* Tl₂PuSbSe₄ (space group P2/m, no. 10): r2SCAN+rVV10 shifted to the HSE06 gap refractive index at long wavelengths 3.49, electronic permittivity 12.1, refractive index at 589 nm 4.42, birefringence at long wavelengths 0.098, birefringence at 589 nm 0.318, onset of direct absorption at 1 per μm 1.37 eV
* KCeBr₃ (space group C2/m, no. 12): r2SCAN+U shifted to the HSE06 gap refractive index at long wavelengths 2.14, electronic permittivity 4.56, refractive index at 589 nm 2.14, birefringence at long wavelengths 0.617, birefringence at 589 nm 1.380, onset of direct absorption at 1 per μm 1.32 eV
* FrNiAsO₄ (space group R3̄, no. 148): r2SCAN+U shifted to the HSE06 gap refractive index at long wavelengths 1.77, electronic permittivity 3.13, refractive index at 589 nm 1.80, birefringence at long wavelengths 0.022, birefringence at 589 nm 0.025, Abbe number 41
* YPaV₂O₈ (space group I4̄m2, no. 119): r2SCAN shifted to the HSE06 gap refractive index at long wavelengths 2.38, electronic permittivity 5.69, refractive index at 589 nm 2.87, birefringence at long wavelengths 0.013, birefringence at 589 nm 0.029, onset of direct absorption at 1 per μm 1.59 eV
* Na₃BeO₃ (space group P2₁/c, no. 14): r2SCAN shifted to the HSE06 gap refractive index at long wavelengths 1.78, electronic permittivity 3.16, refractive index at 589 nm 2.04, birefringence at long wavelengths 0.441, birefringence at 589 nm 0.768, onset of direct absorption at 1 per μm 2.32 eV
* InGa₃N₄ (space group Cm, no. 8): r2SCAN shifted to the HSE06 gap refractive index at long wavelengths 2.33, electronic permittivity 5.41, refractive index at 589 nm 2.50, birefringence at long wavelengths 0.041, birefringence at 589 nm 0.037, onset of direct absorption at 1 per μm 2.27 eV
* LiCaMgSiN3 (space group C2/m): r2SCAN shifted to the HSE06 gap refractive index at long wavelengths 2.04, electronic permittivity 4.18, refractive index at 589 nm 2.09, birefringence at long wavelengths 0.040, birefringence at 589 nm 0.051, Abbe number 29
* Y₂GeMoO₈ (space group I4̄, no. 82): r2SCAN shifted to the HSE06 gap refractive index at long wavelengths 2.08, electronic permittivity 4.33, refractive index at 589 nm 2.14, birefringence at long wavelengths 0.098, birefringence at 589 nm 0.114, Abbe number 27
* CsCl-type TlI (space group Pm-3m): r2SCAN+rVV10 shifted to the HSE06 gap refractive index at long wavelengths 2.57, electronic permittivity 6.59, refractive index at 589 nm 2.80, onset of direct absorption at 1 per μm 2.64 eV, computed onset above band gap 0.43 eV, onset of direct absorption at 10 per μm 3.17 eV [measured: refractive index 2.72 (CsCl type, at 650 nm, approximate); TlI (Cmcm): electronic permittivity 7.7 (square of refractive index, labelled sodium D line)]
* MnGaBr2F (space group P4/mmm): r2SCAN+U shifted to the HSE06 gap refractive index at long wavelengths 2.13, electronic permittivity 4.52, refractive index at 589 nm 2.24, birefringence at long wavelengths 0.089, birefringence at 589 nm 0.091, onset of direct absorption at 1 per μm 3.20 eV
* BiICl₄ (space group C2/c, no. 15): r2SCAN shifted to the HSE06 gap + spin-orbit coupling refractive index at long wavelengths 2.16, electronic permittivity 4.65, refractive index at 589 nm 2.32, birefringence at long wavelengths 0.400, birefringence at 589 nm 0.460, onset of direct absorption at 1 per μm 2.59 eV
* K₂Fe₂O(AsO₄)₂ (space group Pnma, no. 62): r2SCAN+U shifted to the HSE06 gap refractive index at long wavelengths 1.79, electronic permittivity 3.20, refractive index at 589 nm 1.84, birefringence at long wavelengths 0.051, birefringence at 589 nm 0.069, Abbe number 20